Computed values

the gas-phase dissociative ionization e⁻ + MgCl(OtBu) → MgCl + OtBu⁺ (rearranged) + 2 e⁻ | r2SCAN-D4//ωB97X-D3(BJ) (remark: not checked against measurements) | thermodynamic threshold (T = 0 K) 9.80 eV
the gas-phase dissociative electron attachment e⁻ + Si(O)Me2 → Si(O)Me⁻ + CH3 | ωB97M-V//ωB97X-D3(BJ) (remark: not checked against measurements) | thermodynamic threshold (T = 0 K) 1.75 eV
gas-phase ion-pair formation e⁻ + BH2(NHMe) → BH2⁻ + NHMe⁺ (rearranged) + e⁻ | PBE0-D3(BJ)//ωB97X-D3(BJ) (remark: not checked against measurements; a ground state's spin is unsure) | thermodynamic threshold (T = 0 K) 11.43 eV
gas-phase negative ion formation via e⁻ + RuBr$_2$(CO)$_2$ → RuBr(CO)$_2$⁻ + Br | CCSD(T)//ωB97X-D3(BJ) (remark: not checked against measurements) | thermodynamic threshold (T = 0 K) -0.51 eV